polar o-HfO2 co-doped on the cation sublattice with Al (6.25%) and Nb (6.25%), (001) film at 0% biaxial strain, one quasi-random Hf28Al2Nb2O64 cell, uniform polarization reversal with the polar and spacer layers swapping roles by DFT-LDA (remark: not checked against measurements) -> switching barrier Eb 55.0 meV per formula unit, reaction energy of polarization switching, E_final − E_initial, without dopant rearrangement 8.9 meV per formula unit, Psp (half the switching charge along c) 52.9 μC cm⁻²
gas-phase dissociative ionization e⁻ + Zr(tBu)(OMe)3 → Zr(tBu)(OMe)2 + OCH3⁺ (rearranged) + 2 e⁻ by r2SCAN-D4//ωB97X-D3(BJ) (remark: not checked against measurements) -> thermochemical threshold at 0 K 12.23 eV
aqueous-phase conversion of [MoO2(C6H4O2)(OH)(H2O)]⁻ to [MoO2(C6H4O2)(C6H5O2)(H2O)]⁻ by C6H6O2 with release of H2O, ligand, in any protonation state: catecholate by PBE0-D3(BJ)/SMD//B3LYP-D4 with no outer waters (remark: not checked against measurements, and ωB97M-V/SMD's mean absolute error on binding constants is 9.3 log units) -> logarithm of the equilibrium constant (log_10 K) at 25 °C 0.8
the reaction CH3C(C)(CH3)NH2* → CH3C(C)CH3* + NH2* on W(110) by RPBE//rev-vdW-DF2 -> activation energy (Ea) relative to the adsorbed reactant state 0.93 eV
amorphous HfO2 with 6.7 OH/nm², band of the antisymmetric Hf-O stretch of O bonded to two Hf (one mode per cell) at the reacting site after the step O-HfCl3* + H2O → O-HfCl2(OH)* + HCl (earlier: HfCl4 binds at O-H and loses Cl as HCl), 1.2 nm² cell by DFT (PBEsol) (remark: not checked against measurements; one small patch, and a learned potential made the glass; the product may have lower forms) -> IR intensity per cell with the field normal to the surface 20 km/mol
amorphous SiO2 with 4.1 OH groups/nm², Ge atom (in F2Ge; bonded to 2 F, and to 2 O of the surface) of the adsorbed product of the step O-H* + O-GeF3* → (O)2GeF2* + HF (earlier: GeF4 binds at O-H and loses F as HF), coverage 0.69 per nm² by r2SCAN+rVV10 (remark: one small patch, and a learned potential made the glass; the surface is metastable, as it has a lower form; the product may have lower forms) -> minimum Ge–F bond length 1.69 Å, largest bonded Ge–F distance 1.73 Å, minimum Ge–O bond distance to the substrate 1.70 Å, length of the longest bond from germanium to surface oxygen 1.71 Å, height h above the top non-H atom of the adsorbate-free slab 0.5 Å
[Ge(HPO4)(H2PO4)(OH)3(H2O)]²⁻ in aqueous solution, octahedral, singlet, ligand bound by 2 phosphoryl O, protonated at phosphoryl O ×3; ligand, in any protonation state: phosphate by B3LYP-D4/C-PCM with no outer waters -> O-H bond distance (most positive H) 0.972 Å, zero-point vibrational energy 348.7 kJ/mol, number of atoms directly bonded to the germanium atom 6
aqueous Si–N bond breaking in Si(OH)2F–NHSiH3 (model cluster for silicon nitride) by the HO2⁻ ion without breaking its O–O bond, 3 further explicit waters, etchant at 1 mol/L, associative path by DLPNO-CCSD(T)/CBS//B3LYP-D4 plus ωB97M-V/SMD solvation (remark: this method missed its lab check; in ωB97M-V/SMD it lies below a neighboring minimum, so is no barrier from that side) -> ΔG‡(TS2, H transfer) measured from the separated reactants at 25 °C 9.8 kJ/mol
pseudomorphic Al0.25Ga0.75N on GaN(0001), N atom (bonded to 1 Al at 1.90 Å and 3 Ga at 1.95 to 1.96 Å; 3.2 Å from the defect's centre; 1.0 Å into the Al0.25Ga0.75N from the interface at the Ga face (0001) of GaN) at an N vacancy (charge 0; spin moment 1 μB; 1.0 Å into the Al0.25Ga0.75N from the interface at the Ga face (0001) of GaN) in a stack by HSE06 hybrid DFT (remark: one small model of the interface; the alloy is an ordered stand-in) -> net charge on N from ground-state IAO population analysis -0.90 e
platinum dialuminide (No. 225), vacancy-mediated migration of scandium, on Al's site, paired with a vacancy of Al, rich limits set by the pure elements or spontaneous vacancies, ignoring other compounds by optB86b-vdW on r2SCAN geometries (remark: the same calculation in r2SCAN missed its lab check; diffusion in real samples may be far faster) -> activation energy of diffusion with equilibrium vacancies, Pt-rich 1.76 eV, activation energy of diffusion with equilibrium vacancies, Al-rich 3.09 eV
substitutional hydrogen on an oxygen site, H_O, in amorphous indium gallium tin oxide (In:Ga:Sn = 1:1:1) by HISS (remark: a learned potential made the glass; not checked against measurements; some of its traps are shallow in r2SCAN, and may ionise in a larger cell; at some sites another trap is over 1 eV lower) -> SD of the (+1/-1) CTL over sites 0.31 eV, transition energy E(+1/-1), standard deviation over sites, after any downhill jump in each charge state 0.38 eV
Re_3 on clean InP(110), lowest form found, including any reaction with the surface by r2SCAN+rVV10 (remark: may include a change of the surface itself; an atom lies within the surface; it reacts with the surface, and a lower structure may well be missing) -> d_min(Re-Re) in the cluster 2.77 Å, shortest bond length to surface P 2.18 Å, overall charge state of the cluster from Bader charge analysis 0.39 e, ms of the cluster (Hirshfeld, net) 0.5 Bohr magnetons, cluster adhesion energy referenced to the unrelaxed gas-phase cluster in its supported shape (positive means bound) 14.75 eV
4H-SiC (P63mc), Pd on C's site, 4H polytype, hexagonal (h) C site, neutral by r2SCAN + T-matrix (remark: not checked against measurements) -> lowest phonon scattering resonance frequency (sharp or broad) from phase-shift analysis 3.5 THz
the aqueous cleavage of the In-Sb bond of InCl2(H2O)-SbH2 (a cluster model of InSb) by HF, 3 further explicit waters, etchant at 1 mol/L, an alternative to the lowest path found, a path on which the metal first binds the new group by r2SCAN-D4/SMD//B3LYP-D4 (remark: this method missed its lab check; the vibrations don't confirm a saddle; the metal has fewer neighbors than in many solids, so may react far more easily than its film; the metal may hold too few waters; ωB97M-V's barriers on metals are below measured ones) -> activation free energy at 25 °C (largest rise from the reactants or any earlier minimum) 96.1 kJ/mol
Pt(111)/amorphous HfO2/Pt(111) stack, Hf atom (bonded to 6 O at 2.04 to 2.50 Å and 1 N at 2.22 Å; bonded to the added N; 3.0 Å into the amorphous HfO2 from the electrode's outer plane) at interstitial N (0.9 Å outside the electrode's outer plane) in a stack by PBEsol ΔSCF on r2SCAN geometries (remark: atoms' shifts narrowly missed their lab check; one small model of the interface; the stack has a lower, rebuilt form; the frozen core made Hf's shifts 21% too large in test molecules) -> Hf 4f core-level shift relative to the same atom in the defect-free structure -0.27 eV, initial-state component of the Hf 4f CLS vs. the same atom in the defect-free cell -0.28 eV, core-hole screening contribution to the Hf 4f shift with respect to the same atom in the absence of the defect 0.01 eV
wurtzite ZnO (P63mc), vanadium (V, which isn't a vacancy) on Zn's site, in its lowest form at each charge by r2SCAN meta-GGA (remark: not checked against measurements) -> E(2+/+) - E_VBM 0.80 eV, pressure derivative of the (+2/+1) level position above the valence-band maximum -24 meV/GPa, pressure derivative of the (+2/+1) level depth below the conduction-band minimum 34 meV/GPa
gas-phase dissociative ionization e⁻ + GeCl2(OiPr) → GeCl(OiPr)⁺ + Cl + 2 e⁻ by CCSD(T)//ωB97X-D3(BJ) (remark: not checked against measurements) -> thermochemical threshold at 0 K 11.26 eV
six-coordinate site of α-AlF3(01-12), reaction Al* + 3 F* + HCOOH(g) → Al vacancy + AlF2(HCOO)(g) + HF(g) at a top Al atom (originally bonded to 6 F), 1.92 nm² cell by ωB97M-V//r2SCAN+rVV10 (remark: r2SCAN+rVV10 missed its lab check on which materials etch) -> overall reaction energy per atom removed 5.19 eV
aqueous cleavage of the Ti-N bond of Ti(NH2)3-NHTi(NH2)3 (a cluster model of a nitrogen-rich nitride of Ti) by HO2⁻ (keeping its O-O bond), 3 further explicit waters, etchant at 1 mol/L, an alternative to the lowest path found, a path on which the metal first binds the new group by ωB97M-V/C-PCM//B3LYP-D4 (remark: this method missed its lab check; the metal has fewer neighbors than in many solids, so may react far more easily than its film; the metal may hold too few waters; ωB97M-V's barriers on metals are below measured ones; forms with a further bridge, which can be much lower, were left out) -> activation free energy at 25 °C (largest rise from the reactants or any earlier minimum) 34.7 kJ/mol
pristine Al(111), surface Al atom (bonded to 8 Al, and to W of the adsorbate; 0.2 Å below the adsorbate-free surface's top heavy atom) beside the adsorbed product of the step WF6 → WF5* + F*, coverage 0.91 per nm² by PBEsol ΔSCF on r2SCAN+rVV10 geometries (remark: its lab check passed, but had no case like this; the product may have lower forms) -> Al 2p3/2 binding energy (referenced to the Fermi level, calibrated to one measured line) 72.24 eV, Al 2p3/2 binding energy shift relative to the substrate peak -0.40 eV
N2H4 on Ru(0001) precovered with C7H11 (2,4-dimethylpentadienyl) at 1.3 per nm², 1.59 nm² cell, dmpd: 2,4-dimethylpentadienyl by rev-vdW-DF2 (remark: this method missed its lab check on clean surfaces) -> adsorption energy (negative values indicate binding) -1.41 eV
an adlayer of AlCl on Rh(100), 1.16 nm² cell by rev-vdW-DF2 (remark: not checked against measurements) -> ΔE_ads per adsorbate (mean, 0.9 nm^-2, negative = exothermic) -3.78 eV, ΔE_ads per adsorbate (mean, 6.9 nm^-2, negative = exothermic) -3.93 eV, ΔE_ads per adsorbate (mean, 8.6 nm^-2, negative = exothermic) -3.82 eV, ΔE_ads per adsorbate (mean, 10.3 nm^-2, negative = exothermic) -3.66 eV, ΔE_ads per adsorbate (mean, 11.2 nm^-2, negative = exothermic) -3.42 eV
zinc-blende gallium(III) arsenide, tin at the arsenic position (Sn_As), charge 0, spin 1/2, about C1 symmetry, nucleus: As with 4 Ga at 2.43 to 2.46 Å, 4.09 Å from the atom with the most spin by HSE06 hybrid DFT (remark: probably depends on the cell's size; sensitive to the k-mesh; the isotropic part lacks core polarization; in a test radical the isotropic part was over 25% off the all-electron value) -> isotropic hyperfine coupling to arsenic-75 4.10 MHz, ⁷⁵As anisotropic HFCC (A∥ − A_iso)/2 11.7 MHz
N migration (inward) at TaSi2(10-12) (Si termination), the most weakly bound atom of an adsorbed layer of 4.9 N atoms/nm² (5 per cell), with the others left on the surface, from its most stable site on the surface to that up to 2.15 Å deep by RPBE + harmonic transition-state theory on rescaled rev-vdW-DF2 geometries and vibrations (remark: not checked against measurements) -> common logarithm of the first-order rate constant (s⁻¹) at 200 °C 2.6, common logarithm of the first-order rate constant (s⁻¹) at 300 °C 4.4, common logarithm of the first-order rate constant (s⁻¹) at 400 °C 5.7